At the LDA level, tellurium replacing bromine in hexagonal Sn2RbAsBr2 in P-6m2, #187 (substitution level 1/8) (remark: doubtful: it includes the strain energy of another functional's geometry) shows a ΔE_sub of 2.06 eV.